{"compound": "amorphous SiO2 of ordinary density, built by bond switching", "system": "one CO2 molecule, at one cell's lowest site, centred 2.68 Å from the nearest atom of the undisturbed glass, closest contact C to O 2.73 Å", "method": "PBE0-D3(BJ) on r2SCAN+rVV10 geometries", "remark": "not checked against measurements; the glass is a bond-switching model", "solution energy (from the free gas, negative if bound) [eV]": -0.42}
{"compound": "clean (100)-oriented TiN surface", "system": "reaction [C4H10N]* + Ru(tmm)(CO)3 → [C4H10N]Ru(tmm)(CO)2* + CO (Ru(tmm)(CO)3 = tricarbonyl(trimethylenemethane)ruthenium) at a full inhibitor layer of butylamine (bound by BuNH2 → C4H10N* + ½ H2; 5.6 per nm²), less one molecule per cell,, 1.78 nm² periodic slab model", "method": "rev-vdW-DF2//r2SCAN+rVV10", "remark": "not checked against measurements; the separated products may be too high", "reaction energy (from the separated reactants to the separated products) [eV]": 1.69}
{"compound": "antipolar Pbca Hf₀.₅Zr₀.₅O₂ (011) slab in vacuum (7 cation layers)", "system": "orientation given in the axes of a 10.0 × 5.2 × 5.1 Å cell, Hf planes alternating with Zr planes, both faces clean", "method": "r2SCAN on r2SCAN+rVV10 geometries", "remark": "not checked against measurements", "surface energy (mean of both faces) [J/m2]": 1.80, "energy relative to the bulk monoclinic (P21/c) phase [meV per cation]": 627.5, "energy of the crystal that it was cut from relative to the bulk monoclinic (P21/c) phase [meV per cation]": 40.9, "magnitude of the difference between its faces' vacuum levels [eV]": 0.04}
{"compound": "the gas-phase reaction WF6 + B(OH)(OSiH3)2 → W(OB(OSiH3)2)F5 + HF", "system": "second reactant: a molecular model of boron's hydroxyl; surface modeled: silica", "method": "transition-state theory with Eckart tunneling on PBE0-D3(BJ)//ωB97X-D3(BJ)", "remark": "not checked against measurements", "log10 of the rate constant in cm³ molecule⁻¹ s⁻¹ (100 °C, high-pressure limit)": -26.8, "log10 of the rate constant in cm³ molecule⁻¹ s⁻¹ (200 °C, high-pressure limit)": -24.3, "log10 of the rate constant in cm³ molecule⁻¹ s⁻¹ (300 °C, high-pressure limit)": -22.7, "log10 of the rate constant in cm³ molecule⁻¹ s⁻¹ (400 °C, high-pressure limit)": -21.6}